Calculated properties

bare α-Al2O3(1-102), ordered monolayer of the alcohol C10H5F17O (R-OH → RO* + H*, R = 1H,1H,2H,2H-perfluorodecyl, H* on a surface anion), 2.05 molecules per nm², 1 per cell by BEEF-vdW on rev-vdW-DF2 geometries (remark: this kind of calculation missed its lab check; such changes were mostly too negative) -> coating-induced work function change Δφ from the vacuum level shift under flat-band conditions -0.82 eV
bare tetragonal SrTiO3(001), SrO-ended, ordered monolayer of the carboxylic acid C9H18O2 (R-COOH → RCOO* + H*, R = octyl, H* on a surface anion), 3.3 molecules per nm², 1 per cell by BEEF-vdW on rev-vdW-DF2 geometries (remark: this kind of calculation missed its lab check; such changes were mostly too negative) -> coating-induced work function change Δφ from the vacuum level shift under flat-band conditions 1.59 eV
hydroxylated rutile SnO2(110), with 4.7 terminal OH and 4.7 bridging OH per nm², ordered monolayer of the aminosilane C8H21NSi (O-H* + R-SiMe2(NMe2) → O-SiMe2R* + HNMe2, R = butyl), 2.33 molecules/nm², 1 per cell by optB88-vdW on rev-vdW-DF2 geometries (remark: this kind of calculation missed its lab check; sensitive to the slab's thickness; such changes were mostly too negative) -> coating-induced work function change Δφ from the vacuum level shift under flat-band conditions -0.18 eV
unmodified aluminum (111), ordered monolayer of the thiol C6HF5S (R-SH → RS* + ½ H2, R = pentafluorophenyl), 3.63 molecules/nm², 2 per cell by r²SCAN+rVV10 on rev-vdW-DF2 geometries (remark: this kind of calculation missed its lab check; such changes were mostly too negative; a thicker slab binds a little more weakly) -> work function shift relative to the uncoated surface 0.78 eV
bare hexagonal La2O3(0001), ordered monolayer of the amine C10H6F17N (R-NH2 → RNH2*, R = 1H,1H,2H,2H-perfluorodecyl), 3.74 molecules per nm², 2 per cell by optB88-vdW on rev-vdW-DF2 geometries (remark: this kind of calculation missed its lab check; such changes were mostly too negative) -> coating-induced work function change Δφ from the vacuum level shift under flat-band conditions -0.36 eV
unmodified cobalt (0001), ordered monolayer of the phosphonic acid C11H26NO3P (R-PO(OH)2 → RPO3H* + ½ H2, R = 11-aminoundecyl), 4.76 molecules/nm², 1 per cell by r²SCAN+rVV10 on rev-vdW-DF2 geometries (remark: this kind of calculation missed its lab check; such changes were mostly too negative) -> work function shift relative to the uncoated surface -2.20 eV
bare Pt(111), ordered monolayer of the carboxylic acid C9H18O2 (R-COOH → RCOO* + ½ H2, R = octyl), 4.28 molecules per nm², 2 per cell by BEEF-vdW on rev-vdW-DF2 geometries (remark: this kind of calculation missed its lab check; such changes were mostly too negative) -> work function shift relative to the uncoated surface -1.88 eV
unmodified nickel (111), ordered monolayer of the phosphonic acid C11H23O3P (R-PO(OH)2 → RPO3H* + ½ H2, R = undec-10-enyl), 3.21 molecules/nm², 1 per cell by BEEF-vdW on rev-vdW-DF2 geometries (remark: this kind of calculation missed its lab check; such changes were mostly too negative) -> work function shift relative to the uncoated surface -0.65 eV
unmodified rhodium (111), ordered monolayer of the phosphonic acid C6H2F5O3P (R-PO(OH)2 → RPO3H* + ½ H2, R = pentafluorophenyl), 4.02 molecules/nm², 2 per cell by BEEF-vdW on rev-vdW-DF2 geometries (remark: this kind of calculation missed its lab check; such changes were mostly too negative) -> work function shift relative to the uncoated surface -0.15 eV
bare Au(111), ordered monolayer of the carboxylic acid C3H6O2 (R-COOH → RCOO* + ½ H2, R = ethyl), 5.49 molecules per nm², 2 per cell by rev-vdW-DF2 (remark: this kind of calculation missed its lab check; such changes were mostly too negative; without the herringbone reconstruction) -> work function shift relative to the uncoated surface -0.90 eV
wurtzite ZnO, clean (10-10) surface, ordered monolayer of the alcohol C10H5F17O (R-OH → RO* + H*, R = 1H,1H,2H,2H-perfluorodecyl, H* on a surface anion), 2.98 molecules/nm², 1 per cell by r²SCAN+rVV10 on rev-vdW-DF2 geometries (remark: this kind of calculation missed its lab check; such changes were mostly too negative; protons moved, so the layer isn't quite the equation's product) -> coating-induced work function change Δφ from the vacuum level shift under flat-band conditions 0.14 eV